Calculated properties

Crystal, Method, Result
1L-SrFI/1L-ZrSe2, HSE06 with r²SCAN's spin-orbit shift, calculated lower sheet's gap 1.08 eV; calculated upper sheet's gap 5.42 eV
GeS on HfSe3, HSE06 with r²SCAN's spin-orbit shift, calculated lower sheet's gap 1.05 eV; calculated upper sheet's gap 2.38 eV
WSe2 on ZrNI, HSE06 with r²SCAN's spin-orbit shift, calculated lower sheet's gap 1.17 eV; calculated upper sheet's gap 1.72 eV
1L-BiOCl/1L-PbFI, HSE06 with r²SCAN's spin-orbit shift, calculated lower sheet's gap 2.77 eV; calculated upper sheet's gap 3.51 eV
PtSe2 on Sb2Te3, HSE06 with r²SCAN's spin-orbit shift, calculated lower sheet's gap 0.718 eV; calculated upper sheet's gap 1.74 eV
1L-MgCl2/1L-HfNCl, HSE06 with r²SCAN's spin-orbit shift, calculated lower sheet's gap 3.37 eV; calculated upper sheet's gap 7.44 eV
1L-WSi2N4/1L-BiITe, HSE06 with r²SCAN's spin-orbit shift, calculated lower sheet's gap 1.17 eV; calculated upper sheet's gap 2.73 eV
1L-HfS2/1L-Mo0.25W0.75S2, HSE06 with r²SCAN's spin-orbit shift, calculated lower sheet's gap 2.05 eV; calculated upper sheet's gap 2.01 eV
1L-SnS/1L-Mo0.5W0.5S2, HSE06 with r²SCAN's spin-orbit shift, calculated lower sheet's gap 2.05 eV; calculated upper sheet's gap 2.13 eV
SnS on Mo0.75W0.25Se2, HSE06 with r²SCAN's spin-orbit shift, calculated lower sheet's gap 1.78 eV; calculated upper sheet's gap 2.13 eV
1L-GeBi2Te4/1L-CdI2, HSE06 with r²SCAN's spin-orbit shift, calculated lower sheet's gap 3.12 eV
1L-PtTeSe/1L-WSSe, HSE06 with r²SCAN's spin-orbit shift, calculated lower sheet's gap 1.90 eV; calculated upper sheet's gap 1.13 eV